Computed values

Task: estimate the BEEF-vdW, on RPBE's structures result for a Hf₅Ti₂Sn₂N₆(0001) slab (P-3m1) (slab: large).
Answer: adsorption energy of H by BEEF-vdW 0.33 eV, adsorption energy of OH by BEEF-vdW 0.22 eV and adsorption energy of H less that of OH by BEEF-vdW 0.10 eV

Task: estimate the BEEF-vdW, on RPBE's structures result for a Ni₂NbSn(110) slab (Fm-3m) (slab: large).
Answer: adsorption energy of H by BEEF-vdW -0.62 eV